Calculated properties

compound & system & theory & remark & result \\
\hline
amorphous phase of In-Ga-Zn-O with 1:2:1 cation stoichiometry & O atom (of those within 4 Å) whose 1s level changes most at interstitial H (charge -1) & r2SCAN meta-GGA & such values missed their lab check; a learned potential made the glass; most sites include a lasting rearrangement of the glass; most sites probably have a lower form & size of the quadrupole coupling C_Q of ¹⁷O (mean over 31 sites) 4.05 MHz; size of the quadrupole coupling C_Q of ¹⁷O (lowest of 31 sites) 2.32 MHz; size of the quadrupole coupling C_Q of ¹⁷O (highest of 31 sites) 6.59 MHz; scatter (1σ) of the size of the quadrupole coupling C_Q of ¹⁷O (over 31 sites) 1.13 MHz; size of the quadrupole coupling C_Q of ¹⁷O (mean over the 6 sites where it's bonded to 2 Ga and 1 Zn) 4.94 MHz; size of the quadrupole coupling C_Q of ¹⁷O (mean over the 4 sites where it's bonded to 1 In and 2 Ga) 4.23 MHz \\
amorphous phase of In-Ga-Zn-O with 1:1:2 cation stoichiometry & O atom (of those within 4 Å) whose 1s level changes most at an O vacancy (charge +2) & r2SCAN meta-GGA & such values missed their lab check; a learned potential made the glass; some sites aren't minima in HSE06; most sites include a lasting rearrangement of the glass & size of the quadrupole coupling C_Q of ¹⁷O (mean over the 3 sites where it's bonded to 2 In and 2 Zn) 2.48 MHz; size of the quadrupole coupling C_Q of ¹⁷O (mean over the 3 sites where it's bonded to 1 In, 1 Ga and 1 Zn) 5.28 MHz \\
amorphous In-Zn oxide (In:Zn = 1:1) & O atom (of those within 4 Å) whose 1s level changes most at an O vacancy holding one H (charge +1) & LAK on r2SCAN geometries & such values missed their lab check; a learned potential made the glass; some sites aren't minima in HSE06; some sites include a lasting rearrangement of the glass & size of the quadrupole coupling C_Q of ¹⁷O (mean over the 3 sites where it's bonded to 1 In and 3 Zn) 2.51 MHz \\